When VFeNiPt (P4/mmm) (1 + 1 superlattice) is calculated with rSCAN (remark: doubtful), the computed band gap is 0.00 eV.
We ran r²SCAN on TiNbCo₄ (F4̄3m) (superlattice with a 1 + 1 repeat) and found that its computed band gap is 0.00 eV.
We ran HSE on Mg2Ag3In (P-3m1) and found that its computed band gap is 0.00 eV.
When Rh₂PtTi₂Al₂ (R3m) (superlattice with a 1 + 1 repeat) is calculated with r²SCAN, the computed band gap is 0.47 eV.
We ran vdW-DF-cx on ScInO3 (R3c) and found that its computed band gap is 2.61 eV.
When cerium disulfide (Fm3̄m) is calculated with DFT-LDA, the computed band gap is 0.82 eV.
When tetragonal diplatinum silicide is calculated with rMGGAC, the computed band gap is 0.00 eV.
When ScCo2AlGa (Cmmm) (1 + 1 superlattice) is calculated with DFT-LDA, the computed band gap is 0.00 eV.
When diindium sulfide (R3̄m) is calculated with HISS, the computed band gap is 0.00 eV.
When NaCuMnTeSe (P3m1) (1 + 1 superlattice) is calculated with DFT-LDA (remark: doubtful: the gap is so narrow that the bands may be crossed or inverted), the computed band gap is 0.02 eV.
We ran DFT-LDA on ZrTiSe₄ (C2/m) and found that its computed band gap is 0.00 eV.
When Cu₂InAlS₂TeSe (P1) (superlattice with a 1 + 1 repeat) is calculated with CAM-B3LYP, the computed band gap is 4.25 eV.
We ran PBEsol+DMFT on Ir₂Co₂SiGe (P4/nmm) (superlattice with a 2 + 2 repeat) and found that its computed band gap is 0.00 eV.
We ran HSE on B2 IrAl (Pm3̄m) and found that its computed band gap is 0.00 eV.
When a 2D sheet of MgSnSi₂O₆ (bilayer, parallel stacking, Sn over Mg) is calculated with HSE12, the computed band gap is 2.59 eV.
When rock-salt zirconium monocarbide is calculated with HSE, the computed band gap is 0.00 eV.